Compound & Space group & System & experimental value & Theory & Remark & Result \\
\hline
Fm-3m Pd(110)/Cmce LaOS(110) & - & - & - & r2SCAN+rVV10 & this method failed a lab check: work of separation & work of separation (WoS) 1.73 J m-2 \\
phoenicochroite (CrPb₂O₅) & - & - & density = 7.01 g/cm³ (phoenicochroite) & r2SCAN+rVV10 & - & density ρ 7.21 g/cm^3; signed distance to the hull of all other phases (positive above) -26 meV/atom; cohesive energy (E_coh) 4.72 eV atom⁻¹ \\
P6₃/mmc Ru(0001)/Pnma BaCu₂S₂(001) & - & - & - & r2SCAN+rVV10 & - & minimum distance across the interface d_min 2.33 angstrom; potential step due to the interface dipole 0.269 eV \\
Cmcm ZrSi(010) on P63mc InN(11-20) & - & - & - & r2SCAN+rVV10 & - & minimum distance across the interface d_min 1.80 angstrom; potential step due to the interface dipole 0.0831 eV \\
P6₃/mmc Ti(0001)/P-4m2 InGaAs₂(100) [zincblende (110)] & - & - & - & r2SCAN+rVV10 & - & minimum distance across the interface d_min 2.44 angstrom; potential step due to the interface dipole 0.225 eV \\
Fm-3m ZrN(100)/R-3c Ga₂O₃(01-12) & - & - & - & r2SCAN+rVV10 & - & minimum distance across the interface d_min 2.07 angstrom; potential step due to the interface dipole -1.45 eV \\
SbI₃/Bi₂Te₃ bilayer & - & - & - & r2SCAN+rVV10 with HSE06 band edges & this method failed a lab check: barrier for holes & valence band offset Ev(Bi₂Te₃) − Ev(SbI₃) 0.821 eV \\
F-43m BeS(110)/P3₂21 SiO₂(10-11) interface, lattice match 2 & - & - & - & r2SCAN+rVV10 with HSE06 band edges & - & valence band offset Ev(BeS) − Ev(SiO₂) 1.45 eV; conduction band offset Ec(BeS) − Ec(SiO₂) -2.33 eV \\
MgBr₂/antimonene bilayer & - & - & - & r2SCAN+rVV10 with HSE06 band edges & this method failed a lab check: barrier for holes & valence band offset Ev(antimonene) − Ev(MgBr₂) 3.22 eV \\
BeTe & F-43m & start: r²SCAN & smallest direct gap = 4.1 eV (298 K) & G0W0@r2SCAN & - & lowest direct QP gap from one-shot GW starting from r2SCAN 5.07 eV; difference between the direct and fundamental band gaps (G0W0 from r2SCAN) 1.82 eV \\
Im-3m Nb(110) on C2/c YNbO4(010) & - & - & - & r2SCAN+rVV10 with HSE06 band edges & this method failed a lab check: a barrier's change between two metals on one substrate & φBn 0.997 eV; φBp 4.19 eV \\
I4/mmm Pt₂Si(112)/F-43m YPtSb(110) & - & - & - & r2SCAN+rVV10 & this method failed a lab check: work of separation & work of separation (WoS) 2.25 J m-2 \\
Fd-3m Si(111)/R-3 MgTiO₃(0001) interface & - & - & - & r2SCAN+rVV10 with HSE06 band edges & - & valence band offset Ev(Si) − Ev(MgTiO₃) 3.00 eV; conduction band offset Ec(Si) − Ec(MgTiO₃) -1.15 eV \\
Fm-3m ErAs(100)/Fm-3m ScN(100) & - & - & - & r2SCAN+rVV10 & this method failed a lab check: work of separation & work of separation (WoS) 0.749 J m-2 \\
MoₓW₁₋ₓTe₂ (x = 0.5)/WSTe bilayer & - & - & - & r2SCAN+rVV10 with HSE06 band edges & - & conduction band offset Ec(Mo₀.₅W₀.₅Te₂) − Ec(WSTe) -0.626 eV \\
Pm-3m MgAu(100)/I4/mcm Ba₃SiO₅(001) & - & - & - & r2SCAN+rVV10 & this method failed a lab check: work of separation & work of separation (WoS) 0.938 J m-2 \\
Cmcm NbB(010)/C2/c BiVO₄(11-1), lattice match 4 & - & - & - & r2SCAN+rVV10 & this method failed a lab check: work of separation & work of separation (WoS) 2.77 J m-2 \\
Ca/GaAs(100) metal-semiconductor junction & - & - & Ca on GaAs: Schottky barrier for electrons = 0.56 eV (300 K, n-type; average where reported values spread) & r2SCAN with HSE06 band edges & this method failed a lab check: a barrier's change between two contacts on one III–V crystal; this method failed a lab check: a barrier's change between two nitrides or other such compounds on Si or Ge & φBn -0.0742 eV; φBp 1.30 eV \\
P6₃/mmc SrAgP(10-10)/F-43m SiGe(110) & - & - & - & r2SCAN+rVV10 & - & work of separation (WoS) 1.23 J m-2; minimum distance across the interface d_min 2.25 angstrom; potential step due to the interface dipole -1.44 eV \\
Cmce Bi₂TeO₆(010)/P-4m2 Ga₂AsP(001) [zincblende (100)] & - & - & - & r2SCAN+rVV10 & - & work of separation (WoS) 1.92 J m-2; minimum distance across the interface d_min 1.57 angstrom; potential step due to the interface dipole 2.02 eV \\
AgCuInGaTe4 & I-4 & - & - & r2SCAN meta-GGA & - & shear modulus μ 20 GPa; tensile modulus 52 GPa \\
Ir(111) on YF₃(001) (β-YF3 structure) & - & - & - & r2SCAN+rVV10 & - & interfacial distance 2.23 angstrom \\
WSTe/MoSe₂ bilayer & - & - & - & r2SCAN+rVV10 & - & interlayer binding energy 18.1 meV Å⁻²; interlayer distance 3.72 angstrom; interface dipole barrier -0.125 eV \\
I-42m Cu₂CdSnS₄(001)/Pm-3m SrTiO₃(100) & - & - & - & r2SCAN+rVV10 & - & work of separation (WoS) 0.873 J m-2; minimum distance across the interface d_min 1.94 angstrom; potential step due to the interface dipole -0.134 eV \\